Calculated properties

formula & space group & case & functional & remark & isotropic ²⁹Si hyperfine coupling a [MHz] & axial ²⁹Si hyperfine coupling b (A∥ = a + 2b) [MHz] \\
\hline
4H-SiC & P63mc & Si on C's site next to vanadium (V, which isn't a vacancy) on Si's site, 4H polytype, charge +2, spin 1/2, on the hexagonal site of C and the hexagonal site of Si, about Cs symmetry, nucleus: Si with 4 C at 1.82 to 1.95 Å and 1 V at 2.42 Å, 2.42 Å from the atom with the most spin, mean of 2 alike & r²SCAN on HSE06 geometries & the isotropic part lacks core polarization & 2.58 & -1.37 \\
diamond cubic Si & Fd-3m & Bi on Si's site next to C on Si's site, charge 0, spin 1/2, about C3v symmetry, nucleus: Si with 4 Si at 2.35 to 2.36 Å, 9.35 Å from the atom with the most spin, mean of 3 alike & r²SCAN on HSE06 geometries & rough, as it's sensitive to the k-mesh; the isotropic part lacks core polarization & -11.8 & -0.18 \\